Formula, Space group, expt., Theory, Remark, Result
BaSrPI, "R3m, no. 160", -, PBEsol, -, εs 12.7
intermetallic Ta2WCo, "Fm-3m, no. 225", -, AM05, without LO-TO splitting, highest Γ-point phonon frequency 203 1/cm
barium tantalum nitride (Ba3TaN3), "Cmcm, no. 63", -, PBEsol, -, formation energy per atom -0.87 eV atom⁻¹
K2ZrCl2I4, "C2/m, no. 12", -, HSE06, -, formation energy per atom -1.65 eV atom⁻¹
Cu2SiS3, "Imm2, no. 44", -, BEEF-vdW, -, atomic volume 18.2 Å³ per atom
cadmium oxide (CdO), "P6_3/mmc, no. 194", "CdO (halite, Fm-3m): bulk modulus = 148 GPa (static compression)", r²SCAN, -, bulk modulus B 120 GPa
TlAlSSe, "Pm, no. 6", -, r2SCAN+rVV10, -, hole effective mass (harmonic mean over directions) 0.305 m₀
intermetallic ScZrRuRh, "P4mm, no. 99", -, PBEsol, doubtful, average DOS within approximately ±0.2 eV of the Fermi level 0.357 states/eV per atom; average Fermi velocity 3.266 10⁵ m/s; Drude ħω_p (c-axis component) 2.872 eV
Na4Au2PBi, "Amm2, no. 38", -, PBEsol, -, formation energy per atom -0.39 eV atom⁻¹
sodium yttrium oxide (Na3YO3), "Pm-3m, no. 221", -, PBEsol, -, atomic volume 14.2 Å³ per atom
BaNi2Si2O7, "I4/mmm, no. 139", -, PBEsol, not the ground state; without LO-TO splitting, highest Γ-point phonon frequency 782 1/cm
titanium molybdenum antimonide (Ti2MoSb), "P4/mmm, no. 123", -, HSE06, doubtful: it includes the strain energy of another functional's geometry, formation energy per atom -0.40 eV atom⁻¹